Simulation summary

1. divanadium nitride (V₂N) (P-31m, no. 162), Au diffusing by the vacancy mechanism, replacing vanadium, with a vanadium-site vacancy as its partner: RPBE on r2SCAN geometries (remark: the same calculation in r2SCAN missed its lab check) activation energy of diffusion at a fixed vacancy concentration 2.03 eV
2. TiSi (Pnma), Sn migration by the vacancy mechanism, on Si's site, paired with a vacancy of Si, axes b < c < a: RPBE on r2SCAN geometries (remark: the same calculation in r2SCAN missed its lab check) activation energy of diffusion at a fixed vacancy concentration 2.75 eV
3. columbium carbide (NbC) (Fm-3m, no. 225), Ga diffusing by the vacancy mechanism, replacing niobium, with a niobium-site vacancy as its partner: PBEsol on r2SCAN geometries (remark: the same calculation in r2SCAN missed its lab check; the ideal crystal is unstable in this method) activation energy of diffusion at a fixed vacancy concentration 4.56 eV
4. OsAl (Pm-3m), Re migration by the vacancy mechanism, starting from Re on Os's site and a vacancy of Os, whose lowest pair has Re moved to Al's site: r²SCAN (remark: this method missed its lab check; an upper bound) activation energy of diffusion at a fixed vacancy concentration 2.74 eV
5. dipalladium silicide (Pd₂Si) (P-62m, no. 189), Na diffusing by the vacancy mechanism, replacing palladium, with a palladium-site vacancy as its partner: PBEsol on r2SCAN geometries (remark: the same calculation in r2SCAN missed its lab check) activation energy of diffusion at a fixed vacancy concentration 1.25 eV
6. scandium trialuminide (Al₃Sc) (Pm-3m, no. 221), Y diffusing by the vacancy mechanism, starting from Y_Al + V_Al, lowest-energy pair with Y moved to the Sc site: r²SCAN (remark: this method missed its lab check) activation energy of diffusion at a fixed vacancy concentration 0.98 eV
7. tantalum(III) nitride (TaN) (P-62m, no. 189), Bi diffusing by the vacancy mechanism, replacing tantalum, with a tantalum-site vacancy as its partner: RPBE on r2SCAN geometries (remark: the same calculation in r2SCAN missed its lab check; may not be converged with the cell's size) activation energy of diffusion at a fixed vacancy concentration 4.54 eV
8. molybdenum monophosphide (MoP) (P-6m2, no. 187), Sn diffusing by the vacancy mechanism, replacing molybdenum, with a molybdenum-site vacancy as its partner: r²SCAN (remark: this method missed its lab check; a structure wasn't relaxed in its final electronic state; an upper bound) activation energy of diffusion at a fixed vacancy concentration 3.26 eV